[MS-B86bl] Fe3 Mn1 (P4/mmm, No. 123): calculated band gap Eg = 0.00 eV
[PBEsol] Cu2 Ti3 (101) surface (I4/mmm, No. 139), 12.0 Å film: surface energy σ = 2.35 J m⁻²
[HSE06+D3(BJ)] β-gallium(II) sulfide (P6_3/mmc, No. 194), Cd-for-Ga substitution (CdGa), 1 in 16 (remark: doubtful: the cell isn't fully relaxed): calculated largest energy gap near the Fermi level = 1.589 eV, calculated highest occupied to lowest unoccupied eigenvalue gap = 0.000 eV, total spin moment per cell = 1 μ_B, maximum local spin moment = 0.093 μ_B [experimental value: undoped GaS (P63/mmc): band gap = 2.5 eV]
[PBEsol] Au3 Bi1 Mg4 (R-3m, No. 166): density of states within about 0.4 eV of the Fermi energy = 0.284 states/eV per atom
[r2SCAN] Br3 I1 Li1 Mn1 Na1 (P1, No. 1): heat of formation = -1.52 eV atom⁻¹
[PBEsol] Fe3 Hf2 Sn1 (P6_3/mmc, No. 194): density of states within about 0.4 eV of the Fermi energy = 0.675 states/eV per atom, spin polarization near EF = -9.51 %, maximum local spin moment = 1.644 μ_B
[r2SCAN] Al1 Ti5 Zn4 (101) surface (P4/mmm, No. 123), 8.3 Å film: surface energy σ = 2.08 J m⁻²
[r2SCAN] Ag1 Al2 Cu4 (100) surface (I4/mmm, No. 139), 7.5 Å film: average nearest-neighbour interatomic distance = 2.495 Å, separation of the film's two opposite outermost atomic planes = 5.971 Å, shortest interatomic distance d_min = 2.425 Å
[HISS] C1 N1 Sc4 Se2 (P2/m, No. 10), vanadium-for-Sc substitution (next to 2 C and 1 N), 1 in 16: density of states within about 0.4 eV of the Fermi energy = 0.201 states/eV per atom, spin polarization near EF = -10.20 %, total spin moment per cell = 2.241 μ_B, maximum local spin moment = 2.333 μ_B
[HSE06] Pt2 Rh5 (I4/mmm, No. 139) (remark: doubtful: it includes the strain energy of another functional's geometry): heat of formation = -0.01 eV atom⁻¹
[optB88-vdW] Al3 Cu1 Si2 Zr3 (10-10) surface (P-62m, No. 189), 11.6 Å film: work function Φ = 3.37 eV
[PBEsol] ordered LaP0.2Sb0.8 (I4/mmm, No. 139), neutral Sb vacancy (VSb) (site 2 of 2), 30-atom cell, from the pure elements: formation enthalpy = 2.96 eV
[PBEsol] Zr2CoS4 (Cm): cell parameter a = 13.01 Å, lattice parameter b = 3.579 Å, lattice parameter c = 6.197 Å, mass per unit volume = 4.802 g/cm3, average nearest-neighbour interatomic distance = 2.324 Å, angle β between the conventional lattice vectors a and c = 117.6 °
[r2SCAN] As1 Co1 Ni1 (110) surface (F-43m, No. 216), 3.8 Å film: work function Φ = 4.72 eV
[PBEsol] Co2 Pt3 (I4/mmm, No. 139): density of states within about 0.4 eV of the Fermi energy = 1.091 states/eV per atom, spin polarization near EF = -47.60 %, maximum local spin moment = 1.950 μ_B
[r2SCAN+D3(BJ)] Bi2 Sb4 Se1 Te8 (C2/m, No. 12): mean interlayer d-spacing = 10.34 Å
[v2-sregTM] Cr1 N5 Nb4 (110) surface (I4/m, No. 87), 9.7 Å film: total magnetic moment per atom = 0.26 μB per atom
[LDA] Ca1 Mg5 P4 (P-3m1, No. 164), neutral P vacancy (VP) (next to 3 Ca and 4 Mg), 40-atom cell (remark: doubtful): total spin moment per cell = 0.000 μ_B, maximum local spin moment = 0.000 μ_B
[HSE06+D3] Br1 Ga1 S1 (Pmn2_1, No. 31), 2D slab, 3 layers: calculated direct gap Eg,dir = 3.463 eV
[HSE06] In1 O1 Sc1 (10-11) surface (R-3m, No. 166), 11.8 Å film (remark: doubtful): density of states within about 0.2 eV of the Fermi energy = 0.197 states/eV per atom
[sX-LDA] Ir2 La1 Ta2 (I4/mmm, No. 139): density of states within about 0.4 eV of the Fermi energy = 0.538 states/eV per atom
[r2SCAN] In2 Pt1 Sc1 (100) surface (I4/mmm, No. 139), 4.5 Å film: surface energy σ = 0.98 J m⁻²
[HSE06] Cu2CdSnSeTe3 (Cm), Co substituting for Cu, 1 in 8 (remark: doubtful: the moment doesn't fit the electron count, so bands are partly filled on this k-mesh): calculated largest energy gap near the Fermi level = 0.514 eV, calculated highest occupied to lowest unoccupied eigenvalue gap = 0.000 eV, total spin moment per cell = 3 μ_B, maximum local spin moment = 2.454 μ_B
[r2SCAN+D3(BJ)] Ti2CF2 MXene: heat of formation = -2.44 eV atom⁻¹